When the reaction Al(N(CH3)2)* + H* → Al* + HN(CH3)2* on Al-terminated Ni2Al3(10-11) is calculated with RPBE//rev-vdW-DF2 (remark: this method puts whole depositions too far uphill), the ΔE of reaction with adsorbates at infinite separation is -0.07 eV.
When the etch step (*Si)GeF3 → *SiF + GeF2(g) (GeF2 leaving) on (111) surface of silicon with every outermost atom terminated by a single hydrogen atom (A_cell = 1.15 nm²) is calculated with HSE06-D3(BJ)//r2SCAN+rVV10 with a CCSD(T) cluster correction (remark: r2SCAN+rVV10 missed its lab check on desorption), the net energy change of the reaction ending in isolated products is 0.40 eV.
When *AlH(CH3)2 + *RuCl2(CO)3 → *AlH(CH3)2Cl + *RuCl(CO)3 on the mixed Al/Ru-terminated RuAl(110) surface is calculated with RPBE//rev-vdW-DF2 (remark: this method puts whole depositions too far uphill), the ΔE of reaction with adsorbates at infinite separation is 0.08 eV.
We ran rev-vdW-DF2 on the dissociation of adsorbed N2H4 into 2 adsorbed NH2 on Mo(110) at an acac precoverage of 2.3 nm⁻² (1.75 nm² cell, acac: acetylacetonate) (remark: not checked against measurements; the layer rearranges into a lower form than its reference; the layer has a lower arrangement that the search missed) and found that its ΔE of reaction with adsorbates at infinite separation is -2.30 eV.
When the H2O* → OH* + H* step on iridium(111) carrying 2.5 preadsorbed N,N'-dimethylacetamidinate (Me-amd) ligands per nm² (1.61 nm² cell, Me-amd: N,N'-dimethylacetamidinate) is calculated with rev-vdW-DF2 (remark: not checked against measurements), the ΔE of reaction with adsorbates at infinite separation is 0.25 eV.
When the reaction Cu(CH3N(CH3)CH2C(CH3)O)(dmap)* → Cu(dmap)* + CH3N(CH3)CH2C(CH3)O* on Al/Cu-terminated θ-CuAl2(101) (dmap: 1-dimethylamino-2-propoxide) is calculated with RPBE//rev-vdW-DF2 (remark: this method puts whole depositions too far uphill; a bond is so stretched that an adsorbate may be little more than its pieces), the ΔE of reaction with adsorbates at infinite separation is -1.41 eV.
We ran r2SCAN+rVV10 on the reaction Si-O + NH3 → Si-NH2 + H-O of one molecule with one Si-O bond in non-crystalline HfSiO4 (lowest identified by screening such bonds) (remark: this method missed its lab check on reaction energies; a learned potential made the glass; the search is unsure in glasses with a metal) and found that its overall reaction energy from the free gas molecule and guest-free glass to the product (negative if downhill) is -0.66 eV.
We ran rev-vdW-DF2 on CH2C(CH2)N* → CH2C(CH)N* + H* on Al/Cu-terminated η2-CuAl(001) (axes b < c < a) (remark: not checked against measurements; the surface itself rearranges) and found that its ΔE of reaction with adsorbates at infinite separation is 1.16 eV.